When ErZrSb [I4/mmm] is calculated with r2SCAN, the net non-4f spin moment including spin–orbit interaction is 0.09 μB per formula unit. We ran r2SCAN+rVV10 on Ho5Sb3 [P63/mcm] and found that its net non-4f spin moment including spin–orbit interaction is 1.12 μB per formula unit. When Er3Pt [Pnma] is calculated with r2SCAN, the net non-4f spin moment including spin–orbit interaction is 0.45 μB per formula unit.